{"formula": "ordered Hf0.5Ti0.5O2", "sg": "P-4m2", "xc": "WC", "theoretical smallest direct gap [eV]": 2.372}